Au2HgGeS2Te2 in C2, on the lattice of Ag2HgGeS2Te2
functional: DFT (r2SCAN)
lowest optical-branch frequency at the BZ center (negative for an imaginary mode): 24.64 cm-1

Zn₂ScPd₂ in C2/m, no. 12
functional: DFT (r2SCAN)
lowest optical-branch frequency at the BZ center (negative for an imaginary mode): 85.60 cm-1

GeTaSi₂C₃Sn in Cm, no. 8
functional: PET-MAD-S 1.6 (machine-learned potential)
lowest optical-branch frequency at the BZ center (negative for an imaginary mode): 121.3 cm-1

ScIn₃GaN₅ in R3m, no. 160
functional: DFT (r2SCAN)
lowest optical-branch frequency at the BZ center (negative for an imaginary mode): 51.90 cm-1

CdPSe₃ in R3̄, no. 148
functional: rVV10
lowest optical-branch frequency at the BZ center (negative for an imaginary mode): 30.12 cm-1

NaAgF₆ in R3̄, no. 148
functional: DFT (r2SCAN)
lowest optical-branch frequency at the BZ center (negative for an imaginary mode): 93.17 cm-1
average high-frequency dielectric constant: 2.717
n_∞ (orientational average): 1.648

WRuCo2 in P4/mmm
functional: DFT-PBEsol
lowest optical-branch frequency at the BZ center (negative for an imaginary mode): 130.4 cm-1

RbSnH in P2₁/m, no. 11
functional: PET-MAD-S 1.6 (machine-learned potential)
lowest optical-branch frequency at the BZ center (negative for an imaginary mode): 60.74 cm-1